[DFT (PBE)] AlGaInO₆Sc in Cm, no. 8: mean separation ⟨d⟩ between gallium and its 4 closest neighbors = 1.866 Å, mean separation ⟨d⟩ between scandium and its 4 closest neighbors = 2.108 Å
[DFT (PBEsol)] InGa3PSb3 in Pm: mean separation ⟨d⟩ between gallium and its 4 closest neighbors = 2.599 Å, mean separation ⟨d⟩ between indium and its 4 closest neighbors = 2.707 Å
[DFT (PBEsol)] ordered In₀.₄Ga₀.₆As in C2, no. 5: mean separation ⟨d⟩ between gallium and its 4 closest neighbors = 2.461 Å
[r2SCAN meta-GGA] As₃BGaIn₄P₃ in Cm, no. 8: mean separation ⟨d⟩ between gallium and its 4 closest neighbors = 2.387 Å, mean separation ⟨d⟩ between boron and its 4 closest neighbors = 2.172 Å
[r2SCAN meta-GGA] ordered Al₀.₂Ga₀.₈As₀.₂Sb₀.₈ in Cm, no. 8: mean separation ⟨d⟩ between gallium and its 4 closest neighbors = 2.614 Å, mean separation ⟨d⟩ between aluminum and its 4 closest neighbors = 2.656 Å
[r2SCAN meta-GGA] ordered In₀.₂₅Al₀.₅Ga₀.₂₅As₀.₇₅Sb₀.₂₅ in Cm, no. 8: mean separation ⟨d⟩ between gallium and its 4 closest neighbors = 2.525 Å, mean separation ⟨d⟩ between aluminum and its 4 closest neighbors = 2.534 Å
[DFT (PBEsol)] InAlGa2PAs3 in Pm: mean separation ⟨d⟩ between gallium and its 4 closest neighbors = 2.444 Å, mean separation ⟨d⟩ between aluminum and its 4 closest neighbors = 2.431 Å
[DFT (PBE)] In2AlGaP3As in Cm: mean separation ⟨d⟩ between gallium and its 4 closest neighbors = 2.440 Å, mean separation ⟨d⟩ between aluminum and its 4 closest neighbors = 2.429 Å